Calculated properties

When a sheet of BeZn3Si4C4S4 is calculated with GGA-PBE (remark: doubtful: the cell and its end members may not have kept one structure), the ΔE_mix vs. isostructural 2D BeSiCS and 2D ZnSiCS is -4.651 meV atom⁻¹.